Calculated properties

formula	symmetry	method	surface energy per unit area [J/m^2]
Ti6ZnSb (20-21)	P-6m2, No. 187	DFT-r2SCAN	1.62